Formula; Symmetry; Functional; Bulk modulus K [GPa]
AlNV₂; P6₃/mmc, No. 194; DFT (r2SCAN); 171
PtAs; P63/mmc; DFT (r2SCAN); 157
ScCoSi; Pnma; DFT (r2SCAN); 127
CaGe; Cmcm, No. 63; r²SCAN+rVV10; 53
CsSbF6; R-3; r²SCAN+rVV10; 19
Al₃C₄Hf₂; P6₃/mmc, No. 194; DFT-PBEsol; 205
YPt8P2; C2/m; DFT (r2SCAN); 197
O₄PbPd₂; I4₁/a, No. 88; DFT (r2SCAN); 127
Na₂O₉W₃; P-3m1, No. 164; DFT (r2SCAN); 241
Ca₂GaPt₂; C2/c, No. 15; DFT (r2SCAN); 84
ordered SnSe₀.₅S₀.₅; Pmc2₁, No. 26; r²SCAN+rVV10; 32
high-temperature B₃Ba₃O₉Y; -; DFT (r2SCAN); 77